DFT results

| Crystal | Space group | Functional | Remark | Incompressibility [GPa] |
|---|---|---|---|---|
| trigonal silver thallium gallium oxide (Ag2TlGaO4) | #164 | PBEsol | - | 124 |
| orthorhombic Ta-Au compound TaAu5 | #65 | HSE06 | - | 165 |
| Ti5Pd | P4/mmm | HSE06 | - | 134 |
| trigonal ordered Cd0.375Hg0.25Zn0.375S | #156 | Stillinger-Weber (force field) | - | 78 |
| rhombohedral strontium hexafluorotitanate (SrTiF6) | #166 | PET-MAD-S 1.6+D3(BJ) (machine-learned potential) | - | 69 |
| orthorhombic V-Al-Sn compound V6AlSn | #38 | PBEsol | - | 168 |
| tetragonal V-Au compound VAu3 | #123 | PBEsol | not the ground state; doubtful | 183 |
| monoclinic ordered Ta0.5Nb0.5Mo | #6 | PBEsol | - | 237 |
| hexagonal potassium silver telluride (KAgTe) | #194 | PBEsol | - | 27 |
| tetragonal ordered Ag2LiIn0.5Ga0.5 | #123 | PBEsol | - | 79 |
| orthorhombic Ta-V-Nb-Ru compound TaVNbRu | #74 | PBEsol | - | 233 |
| Ni2PdSn | Cmcm | PBEsol | - | 185 |
| tetragonal ordered W0.5Mo0.5Pt | #123 | PBEsol | - | 313 |
| Cd2Hg2Se3Te | R3m | PBEsol | - | 48 |
| tetragonal Co-Al compound CoAl5 | #140 | SevenNet-l3i5 (machine-learned potential) | - | 95 |
| tetragonal Ir-Cu-Zn-Sn compound IrCuZnSn | #119 | PBEsol | - | 171 |
| cubic silver lead antimonide (AgPbSb) | #216 | r2SCAN | - | 59 |
| Ni3Pd | I4/mmm | PBEsol | - | 219 |
| NaTaN2 | I-42d | PET-MAD-S 1.6+D3(BJ) (machine-learned potential) | - | 65 |
| cubic Ba2CrSbO6 | #225 | PBEsol | - | 160 |
| hexagonal cesium aluminum silicide (CsAlSi) | #187 | PBEsol | - | 32 |
| BaCaNi | P21/m | PBEsol | - | 18 |
| monoclinic CaAsPN4 | #9 | PET-OMat-S (machine-learned potential) | - | 72 |
| orthorhombic Nb-Al compound Nb5Al3 | #65 | PET-MAD-S 1.6 (machine-learned potential) | - | 140 |
| rhombohedral calcium thioaluminate (CaAl2S4) | #166 | MACE-MPA-0+D3(BJ) (machine-learned potential) | - | 37 |
| cubic Ir-Cu compound IrCu3 | #221 | HSE06 | - | 189 |
| trigonal Ga2Al2PBi3 | #156 | PET-MAD-S 1.6 (machine-learned potential) | - | 49 |
| tetragonal Hf2Nb2CN3 | #123 | SevenNet-0 (machine-learned potential) | - | 284 |
| tetragonal CuZnHgBS4 | #82 | SevenNet-l3i5 (machine-learned potential) | - | 72 |
| trigonal RaAs2O6 | #162 | PBEsol | - | 112 |
| tetragonal NaAgCdSnO4 | #82 | PBEsol | - | 77 |
| orthorhombic W-Ir compound WIr5 | #65 | PET-OMAD-S (machine-learned potential) | - | 343 |